Simulation summary

formula; space group; case; theory; remark; result
orthorhombic GaBNSb; Pmc2₁; -; HSE12; -; density of states within about 0.2 eV of the Fermi level 0.166 states/eV per atom
tetragonal Ti₃InGa₂ intermetallic; P4/mmm; -; GGA-PBEsol; -; "density of states within about 0.2 eV of the Fermi level 0.739 states/eV per atom; shear modulus (Hill average) 69.44 GPa; Young's modulus (Hill average) 174.9 GPa; elastic constant C11 206.4 GPa; elastic constant C12 70.85 GPa; elastic constant C13 87.00 GPa"
NiAs-type SnCu; -; under biaxial strain of +1% in the (0001) plane; MS-B86bl; -; "density of states within about 0.2 eV of the Fermi level 0.326 states/eV per atom; mean Fermi velocity 11.79 10⁵ m/s; energy relative to the unstrained cell 1.173 meV/atom; mean in-plane stress, positive in tension 1.668 GPa"
rhombohedral Nb₂Ni₃Co intermetallic; R-3m; -; r2SCAN-L; -; density of states within about 0.2 eV of the Fermi level 1.573 states/eV per atom
rhombohedral InAl₄N₂As₃; R3m; same cell size and shape as InGa₄N₂As₃; r²SCAN; -; density of states within about 0.2 eV of the Fermi level 0.059 states/eV per atom
tetragonal VNi₂Zn intermetallic; P4/mmm; -; r²SCAN; -; "density of states within about 0.2 eV of the Fermi level 0.611 states/eV per atom; mean Fermi velocity 3.902 10⁵ m/s; Drude plasma energy (mean over directions) 5.172 eV; Drude plasma energy (in the basal plane) 5.030 eV; Drude plasma energy (along c) 5.446 eV; resistivity times mean free path, ρλ (mean over directions) 8.986 10⁻¹⁶ Ω m²"
YRuZn; P-6m2; -; HSE12s+SOC; -; "density of states within about 0.2 eV of the Fermi level 0.305 states/eV per atom; mean Fermi velocity 6.472 10⁵ m/s"
Hf4RhCu; P4/mmm; on the lattice of Hf4RhAu; r²SCAN; -; "density of states within about 0.2 eV of the Fermi level 0.584 states/eV per atom; Drude plasma energy (mean over directions) 3.696 eV; Drude plasma energy (in the basal plane) 4.153 eV; Drude plasma energy (along c) 2.547 eV; resistivity times mean free path, ρλ (mean over directions) 15.96 10⁻¹⁶ Ω m²; resistivity times mean free path, ρλ (in the basal plane) 12.69 10⁻¹⁶ Ω m²"
rhombohedral Y₂IrNi₃ intermetallic; R-3m; -; r²SCAN; -; density of states within about 0.2 eV of the Fermi level 0.892 states/eV per atom
Cu2SnSiS4; I-42m; on the lattice of Cu2CoSiS4; DFT-LDA; -; density of states within about 0.2 eV of the Fermi level 0.140 states/eV per atom
rhombohedral TaS₂ (tantalum sulfide); R-3m; under +6.75% shear between [11-20] and [1-100]; DFT-LDA; -; "density of states within about 0.2 eV of the Fermi level 0.516 states/eV per atom; mean Fermi velocity 5.272 10⁵ m/s"
monoclinic Hg₂Cu₃ intermetallic; C2/m; -; GGA-PBEsol; -; "density of states within about 0.2 eV of the Fermi level 0.299 states/eV per atom; shear modulus (Hill average) 27.63 GPa; Young's modulus (Hill average) 76.92 GPa; Poisson's ratio (Hill average) 0.392; longitudinal speed of sound in a polycrystal 3.442 km/s; transverse speed of sound in a polycrystal 1.451 km/s"
LaAgSi; I41md; -; r²SCAN; -; density of states within about 0.2 eV of the Fermi level 0.649 states/eV per atom
orthorhombic Ni₅Al intermetallic; Cmmm; -4.5% uniaxial deformation along [001]; PBEsol+SOC; -; "density of states within about 0.2 eV of the Fermi level 1.163 states/eV per atom; largest spin moment on one atom 0.282 μB; largest orbital moment on one atom, in size 0.021 μB"
hexagonal TiNiCuAl intermetallic; P-6m2; same cell size and shape as ZrNiCuAl; HSE; -; density of states within about 0.2 eV of the Fermi level 0.565 states/eV per atom
Ti3Ge; Pm-3m; -; vdW-DF-C09; -; "density of states within about 0.2 eV of the Fermi level 1.290 states/eV per atom; mean Fermi velocity 2.379 10⁵ m/s"
orthorhombic ScSi₂ (scandium silicide); Cmcm; -; HSE; -; density of states within about 0.2 eV of the Fermi level 0.297 states/eV per atom
hexagonal BaPtGa intermetallic; P-6m2; -; HSE; -; "density of states within about 0.2 eV of the Fermi level 0.596 states/eV per atom; mean Fermi velocity 5.343 10⁵ m/s"
hexagonal CaZnGa intermetallic; P6₃/mmc; -; r²SCAN; -; "density of states within about 0.2 eV of the Fermi level 0.409 states/eV per atom; Drude plasma energy (mean over directions) 5.598 eV; Drude plasma energy (in the basal plane) 4.551 eV; Drude plasma energy (along c) 7.251 eV; resistivity times mean free path, ρλ (mean over directions) 13.11 10⁻¹⁶ Ω m²; resistivity times mean free path, ρλ (in the basal plane) 18.30 10⁻¹⁶ Ω m²"
SrNiSi; P4/nmm; +0.5% biaxial strain in the (001) plane; r²SCAN; -; "density of states within about 0.2 eV of the Fermi level 0.583 states/eV per atom; energy relative to the unstrained cell 0.525 meV/atom; mean in-plane stress, positive in tension 0.484 GPa"
monoclinic HfMnAu₄ intermetallic; C2/m; under +4.5% shear between [010] and [100]; HISS; -; "density of states within about 0.2 eV of the Fermi level 0.258 states/eV per atom; spin polarisation near the Fermi level 12.67 %; largest spin moment on one atom 4.604 μB; energy relative to the unstrained cell 8.966 meV/atom; shear stress 3.530 GPa"
rhombohedral BaCrF₆ (barium chromium fluoride); R-3m; under biaxial strain of +0.5% in the (0001) plane; DFT-LDA; -; "density of states within about 0.2 eV of the Fermi level 0.925 states/eV per atom; spin polarisation near the Fermi level 100 %; largest spin moment on one atom 1.857 μB"
orthorhombic MnCo₂Sn₃ intermetallic; Cmmm; -; DFT-LDA; -; "density of states within about 0.2 eV of the Fermi level 0.716 states/eV per atom; spin polarisation near the Fermi level -12.99 %; largest spin moment on one atom 2.599 μB"
trigonal HfPt₂Se₄Te₂; P-3m1; -; r²SCAN; doubtful; density of states within about 0.2 eV of the Fermi level 0.275 states/eV per atom
rhombohedral SrCu intermetallic; R-3m; -2% uniaxial deformation along [0001]; HSE; -; "density of states within about 0.2 eV of the Fermi level 0.462 states/eV per atom; mean Fermi velocity 6.093 10⁵ m/s; energy relative to the unstrained cell 1.199 meV/atom; uniaxial stress, positive in tension -0.649 GPa"
tetragonal TaNbCu₃Ag₃ intermetallic; P4mm; -; GGA-PBEsol; -; "density of states within about 0.2 eV of the Fermi level 0.369 states/eV per atom; shear modulus (Hill average) 49.64 GPa; Young's modulus (Hill average) 135.5 GPa; elastic constant C11 256.8 GPa; elastic constant C12 86.86 GPa; elastic constant C13 157.4 GPa"
hexagonal VO₃ (vanadium oxide); P6₃22; -; r²SCAN; -; "density of states within about 0.2 eV of the Fermi level 0.321 states/eV per atom; spin polarisation near the Fermi level -100 %; largest spin moment on one atom 0.422 μB"
Sc4Au3In; R-3m; -; DFT-LDA; -; density of states within about 0.2 eV of the Fermi level 0.809 states/eV per atom
HfMoC2; P63/mmc; -; DFT-LDA; -; density of states within about 0.2 eV of the Fermi level 0.034 states/eV per atom
orthorhombic PdAg₅ intermetallic; Cmmm; (100)-plane biaxial strain: +2.4%, cell clamped out of plane; DFT-LDA; -; density of states within about 0.2 eV of the Fermi level 0.282 states/eV per atom
cubic NbNiCo₄ intermetallic; F-43m; same cell size and shape as NbRhCo₄; WC; -; "density of states within about 0.2 eV of the Fermi level 1.761 states/eV per atom; spin polarisation near the Fermi level -67.49 %; largest spin moment on one atom 1.084 μB"
tetragonal TiNbCN; I-4m2; -; HSE; -; density of states within about 0.2 eV of the Fermi level 0.283 states/eV per atom